* SnSb2Se2Te2, atomically thin sheet, +1.6% uniaxial strain along a shortest lattice vector: HSE06@PBE (remark: doubtful) IP 4.84 eV
* tetragonal TiPbSr2O6 (space group P4/mmm): GGA-PBEsol density 6.518 g/cm³, nearest-neighbor distance averaged over all atoms 2.149 Å, unit cell dimension a 5.725 Å, lattice parameter c 4.090 Å, closest interatomic contact involving lead 2.045 Å